{"compound": "K3InP2", "space_group": "Ibam", "method": "r2SCAN", "crystal density [g/cm^3]": 2.58, "formation energy ΔEcp relative to the most competing phases [meV atom⁻¹]": -23, "E_coh [eV per atom]": 2.49, "experimental value": "density = 2.58 g/cm³ (orthorhombic, X-ray density)"}
{"compound": "Bi4O7", "space_group": "P-1, No. 2", "method": "r2SCAN", "hole polaron level depth (ε_pol − E_VBM) [eV]": 0.98, "self-trapped hole (STH) binding energy [eV]": 0.401}
{"compound": "Ra3La4O9", "space_group": "Cc, No. 9", "system": "(2 0 -3) slab", "method": "r2SCAN", "specific surface energy [J m⁻²]": 0.72}
{"compound": "Ba2MgSn6", "space_group": "P-3m1", "method": "r2SCAN", "net magnetic moment μ [Bohr magnetons per atom]": 0.00}
{"compound": "Ruddlesden-Popper Sr2FeO4", "method": "r2SCAN+U", "compression modulus [GPa]": 126}
{"compound": "Al8Sn", "space_group": "I4/mmm", "method": "r2SCAN", "V/N [A^3/atom]": 17.1}
{"compound": "Sc2Ni2Sn", "space_group": "P4/mbm", "method": "PBEsol", "crystal density [g/cm^3]": 6.59, "formation energy ΔEcp relative to the most competing phases [meV atom⁻¹]": -1, "DOS at EF [per eV per atom]": 0.73}
{"compound": "Y12Si5S28", "space_group": "P3, No. 143", "method": "HSE06", "calculated band gap with SOC [eV]": 2.48, "experimental value": "Y6Si2.5S14 (alloy, hexagonal, P63): band gap = 2.4 eV"}
{"compound": "X2-scandium oxyorthosilicate", "system": "interstitial Ag", "method": "the study of a defect (r2SCAN, against HSE06's band edges)", "defect formation energy E_f (EF at midgap, most favorable chemical potentials) [eV]": 3.00, "interstitial formation energy at mid-gap (elemental reference) [eV]": 3.00}
{"compound": "Bi12FeTa3O28", "space_group": "P1, No. 1", "system": "gap: HSE06, wavelength: 589, thickness: 500", "method": "r2SCAN", "calculated Kane energy parameter of the lowest vertical band-to-band transition [eV]": 0.07}
{"compound": "imiterite (Ag2HgS2)", "method": "HSE06", "calculated minimum direct energy gap [eV]": 1.44}
{"compound": "CaCu2Al", "space_group": "R-3m", "method": "r2SCAN", "V/N [A^3/atom]": 16.9}
{"compound": "ordered W0.875Mo0.125", "space_group": "R-3m, No. 166", "system": "interstitial C", "method": "r2SCAN", "interstitial carbon binding energy [eV]": -1.98, "ΔV_rel(C_i) [Å³]": 9.0, "change in total magnetic moment of the cell on adding one C atom [Bohr magnetons]": 0.00}
{"compound": "PaP", "space_group": "Fm-3m, No. 225", "method": "r2SCAN", "V/N [A^3/atom]": 22.1}
{"compound": "Sr2AuSb", "space_group": "Fm-3m, No. 225", "method": "r2SCAN, without spin-orbit coupling, averaged at 300 K", "average effective mass of holes [m_0]": 0.20}
{"compound": "ordered KTe0.5S1.5", "space_group": "P21/c, No. 14", "system": "(0 1 1) slab", "method": "r2SCAN", "E_vac − E_VBM [eV]": 5.43}
{"compound": "Sc6Pt5Ag", "space_group": "Immm, No. 71", "system": "(3 2 3) slab", "method": "r2SCAN", "specific surface energy [J m⁻²]": 1.38}
{"compound": "Ra11Bi10", "space_group": "Immm, No. 71", "method": "r2SCAN+rVV10", "average formation energy E_f for a vacancy set [eV]": 0.90}
{"compound": "KCdAsO4", "space_group": "Pnma, No. 62", "method": "r2SCAN", "net magnetic moment μ [Bohr magnetons per atom]": 0.00}
{"compound": "NdZn3As3", "space_group": "Ama2, No. 40", "method": "HSE06", "remark": "4f levels left out", "calculated minimum direct energy gap [eV]": 1.35, "calculated band gap with SOC [eV]": 0.48}
{"compound": "CsMo3Cl7", "space_group": "P-31c, No. 163", "system": "(2-1-11) slab", "method": "r2SCAN+U+rVV10", "specific surface energy [J m⁻²]": 0.24}
{"compound": "tetraindium tritelluride", "space_group": "Pnnm, No. 58", "system": "interstitial Mg", "method": "the study of a defect (r2SCAN+rVV10, against HSE06's band edges)", "defect formation energy E_f (EF at midgap, most favorable chemical potentials) [eV]": 0.58, "interstitial formation energy at mid-gap (elemental reference) [eV]": -0.59}
{"compound": "Sc5Te6", "space_group": "C2/m, No. 12", "system": "temperature: 1200", "method": "PET-MAD, by classical dynamics", "mean CLTE, 300 K to 1200 K (MD, universal potential) [ppm/K]": 17.4}
{"compound": "Pt32Si16F", "space_group": "P4/mmm, No. 123", "system": "without spin polarization", "method": "r2SCAN", "E_form [eV per atom]": -0.75}